Calculated properties

We ran r2SCAN on Cd5Hg3S8 (P3m1) (+1.6% biaxial strain in the (11-20) plane, other dimensions held) and found that its average nearest-neighbor distance is 2.580 Å, its smallest first-neighbour distance of mercury is 2.591 Å and its longest Hg–neighbour distance in the first coordination sphere is 2.606 Å.